* clean TiN(100) slab, N atom (in C2H6N; bonded to 2 C, and to Ti of the surface) of the adsorbed product of the step Hf(NMe2)4 → Hf(NMe2)3* + NMe2*, coverage 0.86 per nm²: r2SCAN ΔSCF on r2SCAN+rVV10 geometries (remark: its lab check passed, but had no case like this; the program warned about the relaxation's electronic state; the product may have lower forms) N 1s XPS shift due to initial-state effects, measured from the substrate's own peak -0.26 eV